* HgSr2O3 (space group R-3m, #166): DFT (PBEsol) softest optical mode frequency at q = 0 (negative if unstable) 74.78 cm^-1, one-third of the trace of the high-frequency dielectric tensor 4.013, isotropic average of the lattice thermal conductivity tensor at room temperature 5.385 W/m·K, lattice contribution to the thermal conductivity normal to the c axis at room temperature 4.658 W/m·K, lattice thermal conductivity parallel to c (300 K) 6.840 W/m·K, directionally averaged lattice thermal conductivity at room temperature without isotope scattering 5.415 W/m·K
* TiAl3-type Pt3V, under uniaxial strain of +1.5% in the [110] direction, other dimensions fixed: PET-OMat-S (machine-learned potential) softest optical mode frequency at q = 0 (negative if unstable) 97.65 cm^-1
* Zn5HgS4Te2 (space group R3, #146), applied [11-20]–[0001] shear of +3%: HSE06 hybrid DFT softest optical mode frequency at q = 0 (negative if unstable) 42.23 cm^-1
* Cu3PSe4 (space group P-43m), +0.5% biaxial strain in the (001) plane: r2SCAN meta-GGA softest optical mode frequency at q = 0 (negative if unstable) 58.18 cm^-1
* RhKS2 (space group P-3m1, #164): DFT (PBEsol) softest optical mode frequency at q = 0 (negative if unstable) 102.7 cm^-1
* TaMoWC3 (space group P-6, #174): HSE06 hybrid DFT softest optical mode frequency at q = 0 (negative if unstable) 156.3 cm^-1
* AlSc2Bi2N5 (space group R3m, #160): PET-OMat-S (machine-learned potential) softest optical mode frequency at q = 0 (negative if unstable) 51.69 cm^-1
* BiGaO3 (space group Cm), at 3 GPa: r2SCAN meta-GGA softest optical mode frequency at q = 0 (negative if unstable) 77.78 cm^-1, one-third of the trace of the high-frequency dielectric tensor 5.198, directionally averaged long-wavelength refractive index 2.280
* PdSrBr6 (space group R-3m, #166): rev-vdW-DF2 softest optical mode frequency at q = 0 (negative if unstable) -49.75 cm^-1
* PdAu2In (space group P4/mmm): DFT (PBEsol) softest optical mode frequency at q = 0 (negative if unstable) 76.79 cm^-1
* ReZnO3 (space group R-3, #148), lattice parameters set to ZnMnO3 values: SevenNet-0 (machine-learned potential) softest optical mode frequency at q = 0 (negative if unstable) -140.5 cm^-1
* MnSiO3 (space group R-3, #148), +1.6% isotropic strain within the (0001) plane: DFT (PBEsol) softest optical mode frequency at q = 0 (negative if unstable) 162.5 cm^-1
* ZnHgMgTe3 (space group Pmm2, #25): r2SCAN meta-GGA softest optical mode frequency at q = 0 (negative if unstable) 21.61 cm^-1, isotropic average of the lattice thermal conductivity tensor at room temperature 1.636 W/m·K, directionally averaged lattice thermal conductivity at room temperature without isotope scattering 1.662 W/m·K
* MgHg3SeTe3 (space group R3m), +1.6% biaxial strain in the (0001) plane: SOGGA softest optical mode frequency at q = 0 (negative if unstable) 15.32 cm^-1
* Ga5InBP7 (space group R3m, #160): DFT (PBEsol) softest optical mode frequency at q = 0 (negative if unstable) 41.47 cm^-1
* NiIrV (space group P6_3/mmc, #194): DFT (PBEsol) softest optical mode frequency at q = 0 (negative if unstable) 68.87 cm^-1
* Mg2Cd3Se5 (space group R3m, #160), applied [1-100]–[11-20] shear of +2.4%: DFT (PBEsol) softest optical mode frequency at q = 0 (negative if unstable) 24.98 cm^-1
* Zn2OSe (space group P3m1, #156), under 1 GPa pressure: HSE06 hybrid DFT softest optical mode frequency at q = 0 (negative if unstable) 59.25 cm^-1
* In2Cu3Ge (space group P6/mmm, #191), lattice parameters set to Ni3In2Ge values: r2SCAN meta-GGA softest optical mode frequency at q = 0 (negative if unstable) 66.91 cm^-1
* Ga3P2Sb (space group P3m1, #156): r2SCAN meta-GGA softest optical mode frequency at q = 0 (negative if unstable) 53.34 cm^-1, isotropic average of the lattice thermal conductivity tensor at room temperature 24.96 W/m·K, lattice contribution to the thermal conductivity normal to the c axis at room temperature 27.88 W/m·K, lattice thermal conductivity parallel to c (300 K) 19.11 W/m·K, directionally averaged lattice thermal conductivity at room temperature without isotope scattering 25.80 W/m·K
* CoPt2Mo (space group P4/mmm, #123): SevenNet-l3i5 (machine-learned potential) softest optical mode frequency at q = 0 (negative if unstable) 85.15 cm^-1
* KLuO2 (space group P63/mmc), +4.5% shear strain between [1-100] and [11-20]: r2SCAN meta-GGA softest optical mode frequency at q = 0 (negative if unstable) 41.47 cm^-1
* Nb2CrZn (space group P4/mmm): DFT (PBEsol) softest optical mode frequency at q = 0 (negative if unstable) 124.7 cm^-1
* Na2AcLaSe4 (space group P2/m), on the lattice of Na2AcYSe4: r2SCAN meta-GGA softest optical mode frequency at q = 0 (negative if unstable) 48.58 cm^-1, one-third of the trace of the high-frequency dielectric tensor 5.269, directionally averaged long-wavelength refractive index 2.295